Compound	Symmetry	System	Theory	Enthalpy of formation [eV atom⁻¹]	observed
K2TiP2	P-4m2	-	r²SCAN	-0.56	-
Ag6Mo2O7ClF3	P3m1	-	r²SCAN	-1.40	-
RbNaZn2P2	P-3m1, #164	-	LAK	-0.59	-
CsSnIO6	Imma, #74	-	r²SCAN	-1.13	-
La2MgP2	I4/mmm, #139	-	r²SCAN	-1.32	-
InVF3	C2/m, #12	-	r2SCAN+U	-2.48	-
LiMg3Sn2	Pn-3m, #224	-	GGA-PBE	-0.19	-
CsHgF3	P63/mmc	no spin	r²SCAN	-2.16	-
YAg2Ge2	I4/mmm, #139	-	r²SCAN	-0.39	-
Na5Pu3O12	R-3, #148	-	r²SCAN	-2.42	-
CrTiO4	Pmn21, #31	-	r²SCAN	-2.73	-
HfIrBe	P-62m	-	r²SCAN	-0.89	-
orthorhombic CsAgCl2	-	-	GGA-PBE	-1.26	-
Al2CrBO6	P1, #1	-	r2SCAN+U	-2.92	-
HgAu2SnTe4	Pc, #7	-	r2SCAN+rVV10	-0.06	-
ReP2H8Br6	Fm-3m	-	r2SCAN+rVV10	-0.30	-
KFeN2	C2/c, #15	-	r²SCAN	-0.07	-
ordered Hf0.5Ti0.5F3	Fm-3m, #225	-	r²SCAN	-3.72	-
K2Sn(OH)6	R-3, #148	-	GGA-PBE	-1.34	-
BAsO3	Cc, #9	-	r²SCAN	-1.86	-
CsCd3AlTe5	Cm, #8	-	r²SCAN	-0.68	-
Mo2BP	P63/mmc, #194	-	r²SCAN	-0.43	-
CsCrCl3	I4/mcm, #140	-	r²SCAN	-1.81	-
MoO3	I4/m	no spin	r²SCAN	-2.01	MoO3 (orthorhombic, Pnma): formation enthalpy = -1.93 eV/atom (298 K)
Na3TlBr4	Pm-3m, #221	-	r2SCAN+rVV10	-1.52	-
NaRuO3	Pnna, #52	-	r²SCAN	-1.33	-
Ti4InC3	P63/mmc	-	r²SCAN	-0.91	-
KPt3O6	Cmmm, #65	-	r²SCAN	-0.80	-
RbMo2Br4Cl3	P2/c, #13	-	r2SCAN+rVV10	-1.23	-
As2O2Cl6	C2/m	-	r2SCAN+D4	-0.81	-
FeCl3	C2/c, #15	-	r2SCAN+rVV10	-1.11	FeCl3 (molysite, R-3): formation enthalpy = -1.04 eV/atom
Ba3Al2Si2	Immm, #71	-	r²SCAN	-0.46	-